Simulation summary

Crystal & Symmetry & Case & Functional & Remark & Result \\
\hline
MnC4N6 & P42/mnm & B substituting for C, 6.25% B & HSEsol & not the ground state & calculated widest gap near the Fermi level 3.154 eV; calculated gap between filled and empty levels 3.154 eV; net spin moment of the cell 19 μB; largest spin moment on one atom 4.385 μB \\
InSnI3 & R-3 & - & HSE06 & - & calculated widest gap near the Fermi level 1.990 eV; calculated gap between filled and empty levels 1.990 eV \\
(100) Cd2Hg2ZnS5 surface & #119 & 4.0 Å thin film & PBEsol & - & electron affinity 4.0 eV \\
K2CuO2 & - & (110)-oriented slab, ~11 Å thick, indexed on the ordered crystal's axes, outermost Cu replaced by Co & LDA & doubtful: the run may have ended in a false, metastable or unconverged electronic or spin state & work function 3.8 eV \\
Li2WPd9 & #123 & - & r2SCAN+SOC & - & calculated band gap 0.0 eV \\
Cs3OsO4 & #139 & neutral Vac_{O}, simulation box of 32 atoms & r2SCAN & - & mean outward shift of the defect site's first shell of neighbours 0.357 Å; largest shift of a host atom 0.556 Å \\
(010) Y2PtSi surface & #38 & 5.9 Å thin film & r2SCAN & - & mean distance to the nearest neighbour 2.703 Å; distance between the film's outermost nuclei 4.285 Å; shortest distance between two atoms 2.401 Å \\
YbCuAs2 & #129 & - & r2SCAN & doubtful & formation energy -0.8 eV per atom \\
(10-10) Mn5Ir surface & #189 & 11.3 Å thin film & LDA & - & density of states within about 0.2 eV of the Fermi level 1.231 states/eV per atom \\
HfZrAg2 & - & (110) film, about 7 Å thick, with Lu for the outermost Zr & HSE06 & - & calculated band gap 0.0 eV \\
(100) Ag2CuSnSe4 surface & #82 & 8.8 Å thin film & r2SCAN & - & density of states within about 0.2 eV of the Fermi level 0.499 states/eV per atom \\
V2CdCl6 & #12 & freestanding sheet, N = 2 layers & rVV10 & not the ground state & ionization energy 4.9 eV \\